First-principles data

Formula; Symmetry; Case; Theory; Remark; Result
loss of H from Ir(acac)(CO)2* to give Ir(CH3C(O)CC(CH3)O)(CO)2* and H* on Ir(111) precovered by NH at 3.7 per nm²; -; 1.61 nm² cell, acac: acetylacetonate; harmonic transition-state theory on optB88-vdW//rev-vdW-DF2; "the same calculation in rev-vdW-DF2 missed its lab check on clean surfaces' barriers; the layer has a lower arrangement that the search missed; the barrier may be far too high, as the path may not begin at the reactant's lowest pose; the search may have missed a lower arrangement of the layer; may be too fast, as any rise to the separated fragments isn't counted"; "log10 of the forward rate constant in s⁻¹ (200 °C) 0.7; log10 of the forward rate constant in s⁻¹ (300 °C) 2.7; log10 of the forward rate constant in s⁻¹ (400 °C) 4.2; log10 of the reaction probability per collision from the gas (300 °C, if the layer doesn't block it) 0.0"
subsurface F interstitial at the Si-terminated NiSi2(111) surface; -; weakest-bound of 3 F_ads per cell (5.9 nm⁻²) taken to its lowest-energy F_sub site ≤ 2.58 Å deep, the rest remaining F_ads; rev-vdW-DF2; -; "largest displacement of a host atom (in the cell, from all its F atoms together) 0.91 Å; strain energy of the host lattice (in the cell, from all its F atoms together) 2.28 eV"
Al3Ta; I4/mmm; D022, uniaxial [001] tension under a fixed hydrostatic pressure of 8 GPa, all other stress components relaxed, stress and strain taken as increments from the hydrostatic state; r2SCAN; -; "volume change (at 1% tensile strain) 0.7 %; volume change (at 2.5% tensile strain) 1.7 %; volume change (at 5% tensile strain) 3.5 %; volume change (at 7.5% tensile strain) 5.3 %; volume change (at 10% tensile strain) 7.2 %; volume change (at 12.5% tensile strain) 9.2 %"
Si2Zr; Cmcm; anti-site disordering, long-range order parameter S = 0.49, with 1 fully ordered and 0 fully disordered; PBEsol; "the lattice partly rebuilt itself on relaxing; a cell changed shape, which a film might not allow; not fully relaxed"; "typical distance from Zr to the nearest Zr 3.15 Å; typical distance from Zr to the nearest Si 2.67 Å; typical distance from Si to the nearest Si 2.43 Å"
amorphous In-Ga-Zn oxide (In:Ga:Zn = 1:3:2); -; "Zn atom (bonded to 4 O; to 5 O without the defect; 2.16 Å from the defect) at an O vacancy holding one H (charge +1; as H on metal; the missing O was bonded to 2 Ga and 1 Zn; nearest metals Ga at 1.8 Å, Ga at 1.9 Å, Zn at 2.2 Å, Ga at 2.9 Å and Zn at 3.4 Å)"; r2SCAN; "such values missed their lab check; a learned potential made the glass"; "quadrupole coupling C_Q of ⁶⁷Zn 51.2 MHz; field-gradient asymmetry η 0.30"
AsGa; F-43m; substitutional Fe on the Ga site at a perfect screw dislocation, Burgers vector 1/2⟨110⟩, line along ⟨110⟩, core structure: glide set, reconstructed with a double period, one defect per 16.0 Å of line; r2SCAN; -; "distance from Fe to its nearest atom (in the bulk, charge -1) 2.42 Å; Löwdin charge of Fe (in the bulk, charge -1) 0.96 e; Hirshfeld moment of Fe (in the bulk, charge -1) 3.33 μB"
single Ag atom adsorbed on Cu(111) at a biaxial strain of −3%; -; -; transition-state theory on r2SCAN+rVV10; "not checked against measurements; only a scale, as the barrier is under 3 kT"; "rate per path of hopping in the easiest direction (25 °C) 3.7e+11 s⁻¹; rate per path of hopping in the easiest direction (100 °C) 4.7e+11 s⁻¹; rate per path of hopping in the easiest direction (250 °C) 6.1e+11 s⁻¹; rate per path of hopping in the easiest direction (400 °C) 7e+11 s⁻¹"
wurtzite GaN; P63mc; Sc_Ga-Va_Ga complex, charge -1, spin 1, about Cs symmetry, nucleus: Ga with 4 N at 1.88 to 1.97 Å, 3.85 Å from the atom with the most spin; PBEsol on HSE06 geometries; -; "quadrupole coupling eQVzz/h of ⁶⁹Ga -22.1 MHz; net spin on the atom (in its Voronoi cell) -0.001 electrons"
cubic O3Y2; -; Zn_Y center, Y site type: 6 × O at mean 2.28 Å, spin polarization 0 μB at q = -1 and 1 μB at q = -2; DD-r2SCAN; "it has rearranged away from the named sites; one charge is never the lowest (negative U); one vibration describes it poorly; such values missed their lab check"; "Huang Rhys factor (charge -1, from the geometry of charge -2) 81; effective phonon energy (charge -1, along the -1/-2 configuration coordinate) 20 meV; effective phonon energy (charge -2, along the -1/-2 configuration coordinate) 20 meV"
alpha-NbO2; I41/a; P_O center, 16f Wyckoff site, 3 Nb neighbours, mean distance 2.04 Å; r2SCAN with HSE06 band edges; "a charge may not be stable; this method missed its lab check"; "transition level above valence band (0/-1) 1.08 eV; transition level below conduction band (0/-1) 0.42 eV"
α-quartz O2Si; P3221; Bi_Si center, charge 0, spin 1/2, about C1 symmetry, nucleus: O with 1 Si at 1.60 Å and 1 Bi at 2.02 Å, 3.15 Å from the atom with the most spin; HSE06; -; "isotropic ¹⁷O hyperfine coupling a -55.5 MHz; axial ¹⁷O hyperfine coupling b (A∥ = a + 2b) -11.4 MHz; quadrupole coupling eQVzz/h of ¹⁷O -6.11 MHz; field-gradient asymmetry η 0.45; net spin on the atom (in its Voronoi cell) 0.062 electrons; net s spin on the atom (in its PAW sphere) 0.007 electrons"
Co(CH2CHCH2)(CO)3* → Co(CH2CHCH2)(CO)2* + CO* on H-precovered, Si-terminated CoSi2(111) (8.1 H/nm²); -; surface cell area 1.49 nm²; harmonic transition-state theory on rev-vdW-DF2; "this method missed its lab check on clean surfaces' barriers; the layer has a lower arrangement that the search missed; any barrier to entering the layer is left out; may be too fast, as any rise to the separated fragments isn't counted"; log10 of the reaction probability per collision from the gas (300 °C, if the layer doesn't block it) 0.0
wurtzite ZnO(0001) film sandwiched between N-terminated ZrN(111) electrodes under short-circuit conditions; -; t_FE = 8 cation layers, B1-ZrN strained to the FE lattice, abrupt monodomain model, layer 1 at the interface P points away from; r2SCAN+rVV10; not checked against measurements; "out-of-plane polar cation-anion offset in cation plane 7 0.59 Å; out-of-plane polar cation-anion offset in cation plane 8 0.62 Å"
CuAu-ordered Ga0.5Al0.5As; P-4m2; I_As center, atomically ordered alloy; DD-RSH-CAM; a further charge may be stable; "highest stable charge 2 e; lowest stable charge 0.00 e"
ordered Hf0.5Zr0.5O2; Pc; Sc_Hf-Va_O complex, O site, 2 Hf + 1 Zr neighbours at a mean 2.11 Å, net moment 1 μB at charge 0 and 0 μB at charge -1, metastable form at charge -1; HISS; "the host also self-traps holes; such values missed their lab check"; "vertical emission energy if radiative (hole capture at charge -1) 4.16 eV; vertical photoionization energy (hole release from charge 0) 6.07 eV"
gaseous Me2O; -; name: dimethyl ether; binary-encounter-Bethe (BEB) theory on G0W0 levels//ωB97X-D3(BJ); not checked against measurements; "electron-impact ionization rate coefficient (Maxwellian electrons, kT = 2 eV) 1.1e-16 m³/s; electron-impact ionization rate coefficient (Maxwellian electrons, kT = 3 eV) 1e-15 m³/s; electron-impact ionization rate coefficient (Maxwellian electrons, kT = 5 eV) 7.9e-15 m³/s; electron-impact ionization rate coefficient (Maxwellian electrons, kT = 10 eV) 4.7e-14 m³/s"
Al(CH3)3* → Al(CH3)2* + CH3* on Cl-precovered, Al-terminated RuAl(100) (5.6 Cl/nm²); -; surface cell area 1.07 nm²; harmonic transition-state theory on r2SCAN+rVV10//rev-vdW-DF2; "the same calculation in rev-vdW-DF2 missed its lab check on clean surfaces' barriers; the search may have missed a lower arrangement of the layer"; "log10 of the forward rate constant in s⁻¹ (200 °C) 7.1; log10 of the forward rate constant in s⁻¹ (300 °C) 8.4; log10 of the forward rate constant in s⁻¹ (400 °C) 9.3; log10 of the backward rate constant in s⁻¹ (300 °C, per site at unit coverages) 6.7; log10 of the reaction probability per collision from the gas (300 °C, if the layer doesn't block it) 0.0"
ordered GeSe0.75S0.25; P-1; Mg_i center, atomically ordered alloy; DD-RSH-CAM; "a further charge may be stable; a lower state may be missing; the guest may have taken a host atom's site; this method missed its lab check"; lowest stable charge 0.00 e
C_Si near the nitrided SiO2/4H-SiC(11-20) interface; -; on the 4H-SiC side, 6.8 Å from interface 1, site with 4 C nearest neighbors; r2SCAN; "one site in one model; shallow levels aren't counted"; stable charge across the gap of 4H-SiC 0.00 e
Ge–Si bond oxidation in GeH2F-SiH3 (SiGe model cluster) by aqueous HO2⁻; -; 3 additional explicit water molecules, 1 M etchant, stepwise oxidation; DLPNO-CCSD(T)/CBS//B3LYP-D4 plus ωB97M-V/SMD solvation; this method missed its lab check; "Gibbs energy of the first intermediate relative to the separated reactants (adduct, 25 °C) 22.6 kJ/mol; Gibbs energy of the second intermediate relative to the separated reactants (with the bond whole, 25 °C) -6.0 kJ/mol; Gibbs energy of the third intermediate relative to the separated reactants (with the bond broken and nothing in its place, 25 °C) -6.7 kJ/mol; Gibbs energy of the fourth transition state relative to the separated reactants (Ge-O forms and O-O breaks, 25 °C) 21.5 kJ/mol; Gibbs energy of the product complex relative to the separated reactants (25 °C) -470.5 kJ/mol"
oxygen vacancy (V_O) in amorphous indium aluminum zinc oxide with In:Al:Zn = 3:1:2; -; -; HSE06; "a learned potential made the glass; not checked against measurements"; standard deviation over sites of the lowest single-hop barrier (charge +2, the vacancy moves) 0.22 eV
Ru(0001) with 0.25 ML of O in hcp hollows, (2×2); -; "band of the rock of CH3 bonded to Ru (the lower in wavenumber of 2 such; one mode per cell) at the reacting site after the step InMe3 → InMe2* + Me*, cell area 1.0 nm²"; rev-vdW-DF2; "such values missed their lab check in r2SCAN+rVV10; the product may have lower forms"; harmonic wavenumber 612 cm-1
Si3Ti5; P63/mcm; sulfur hopping between interstitial positions, in the (001) plane, where transport is slowest; RPBE + harmonic transition-state theory on rescaled r2SCAN geometries and vibrations; "not checked against measurements; a lower path may have been missed"; "log10 of the diffusivity in m²/s (100 °C) -82.3; log10 of the diffusivity in m²/s (400 °C) -47.8; log10 of the diffusivity in m²/s (800 °C) -31.8; activation energy of diffusion (Arrhenius slope at 400 °C) 5.74 eV; log10 of the diffusion prefactor D0 in m²/s (400 °C) -4.8"
pristine (111) facet of Pd; -; ordered monolayer of the phosphonic acid C8H19O3P (R-PO(OH)2 → RPO3H* + ½ H2, R = octyl), coverage 4.36 molecules nm⁻², 2 per surface cell; r2SCAN+rVV10 on rev-vdW-DF2 geometries; "not checked against measurements; r2SCAN+rVV10's magnetism here may be an artefact"; "reaction energy per molecule (from the uncoated surface and the gas, negative if favourable) -1.79 eV; work function of the uncoated surface 5.34 eV"
a-InZnO (In:Zn = 2:1); -; "O atom (bonded to 3 In and 1 Zn; 3.11 Å from the defect) at interstitial H (charge -1; as H on metal; nearest metals Zn at 1.6 Å, Zn at 2.4 Å, In at 2.7 Å, In at 3.3 Å and In at 3.4 Å)"; HSE06 on r2SCAN geometries; "such values missed their lab check; a learned potential made the glass; usually not the lowest form at this charge"; quadrupole coupling C_Q of ¹⁷O 2.88 MHz
IrO2 (101); P42/mnm; rutile structure, 15.5 Å thick slab, O-terminated on both sides, relaxed in a (1×1) surface cell, cleaved between atomic planes 0.99 Å apart, O atom 1.52 Å below the topmost atom; r2SCAN; -; "outward displacement from the bulk site 0.02 Å; lateral displacement from the bulk site 0.05 Å; Bader charge -0.94 e; shortest O-Ir distance 1.988 Å"
a-InGaZnO (In:Ga:Zn = 2:3:1); -; O atom (bonded to 2 Ga and 1 Zn at 1.83 to 1.93 Å), no defects, quench #7; HSE06 on r2SCAN geometries; "such values missed their lab check; a learned potential made the glass"; quadrupole coupling C_Q of ¹⁷O 5.09 MHz
yttrium interstitial in amorphous HfO2; -; q = +3 e, Fermi level in mid-gap, arithmetic mean over the global-minimum sites of the cells; DD-PBE0 on r2SCAN geometries; "not checked against measurements; a learned potential made the glass; the glass settled further in some cells"; solution energy (against a free Y atom) -9.31 eV
gas-phase conversion of WOCl4 to WO(PH2)Cl3 via protonolysis by PH3 with release of HCl; -; -; ωB97M-V//ωB97X-D3(BJ); this method missed its lab check on transition metals' reaction enthalpies; "reaction enthalpy at 298 K 53.4 kJ/mol; Gibbs energy of reaction at 100 °C and 1 bar 52.8 kJ/mol; Gibbs energy of reaction at 200 °C and 1 bar 52.5 kJ/mol; Gibbs energy of reaction at 300 °C and 1 bar 52.0 kJ/mol; Gibbs energy of reaction at 400 °C and 1 bar 51.3 kJ/mol"
α-Al2O3; -; Ca_Al-Zr_Al complex, charge +1, spin 1/2, about C1 symmetry, nucleus: Al with 6 O at 1.80 to 2.01 Å, 1.97 Å from the atom with the most spin; HSE06; -; "quadrupole coupling eQVzz/h of ²⁷Al 4.77 MHz; field-gradient asymmetry η 0.37; net spin on the atom (in its Voronoi cell) -0.007 electrons; net s spin on the atom (in its PAW sphere) -0.002 electrons; net p spin on the atom (in its PAW sphere) -0.003 electrons; net d spin on the atom (in its PAW sphere) -0.002 electrons"
anatase TiO2 with 1 Er for Ti and 1 F for O in 16 formula units; -; lowest arrangement found, stress-free, space group Pm, the ideal anatase cell's axes a ≤ b; PBEsol on r2SCAN+rVV10 geometries; not checked against measurements; "mean Born effective charge of O along a -3.06 e; mean Born effective charge of O along b -3.23 e; mean Born effective charge of O along c -2.81 e; mean Born effective charge of F along a -3.45 e; mean Born effective charge of F along b -0.86 e; mean Born effective charge of F along c -0.98 e"
AlN2Ti; I41/amd; P at a vacancy trap on the N sublattice, phosphorus with 3 Al and 3 Ti in its coordination shell; r2SCAN; rough, from a coarse k-mesh; relaxation volume 13.4 Å³